First-principles data

LuMoO4Br (P-1); DFT-r2SCAN; conduction-band effective mass: 2.00 m_e
Pd3SnSb (Cm); DFT-r2SCAN; hyperbolic bandwidth: 0.00 eV; average interband ε₂ between 800 and 2500 nm: 34
VCr2Ir5 (Immm); DFT-r2SCAN; local magnetic moment on V: -0.23 μB
zinc monoarsenide (ZnAs) (Cm); DFT-r2SCAN; number of 3d electrons per zinc atom in filled states: 10; band center ε_3d − EF of occupied Zn states: -7.37 eV; number of 4s electrons per arsenic atom in filled states: 1.8; band center ε_4s − EF of occupied As states: -11.06 eV; number of 4p electrons per arsenic atom in filled states: 4.2; band center ε_4p − EF of occupied As states: -3.11 eV
Ti5C4N (Immm); DFT-r2SCAN; ⟨q_Bader⟩(Ti): 1.82 e; ⟨q_Bader⟩(C): -1.84 e; ⟨q_Bader⟩(N): -1.74 e
C14H6N4O7 (P21); r²SCAN+rVV10; formation energy relative to the convex hull: 572 meV atom⁻¹; E_coh: 5.23 eV per atom; density: 1.74 g/cc
RbU2O6 (Imma); r²SCAN+U; electron effective mass me* along the b direction: 10 m_e
TiTaPdCu (P4mm); DFT-r2SCAN; Vzz at the Cu nucleus: -1.00 ×10²¹ V/m²; ηQ(Cu): 0.00; unsigned quadrupole coupling constant (QCC) of Cu: 5.34 MHz; highest nuclear quadrupole resonance frequency of copper: 2.67 MHz